{"formula": "In2GaN3", "sg": "Cm, #8", "case": "-1.5% biaxial strain in the (010) plane", "xc": "GFN1-xTB (tight binding)", "volume [Å³/atom]": 15.4}